1. TiFeZn (P3m1): r2SCAN bulk modulus 127 GPa
2. BaTe2O7 (Cmcm): r2SCAN volume 13.4 Å³ per atom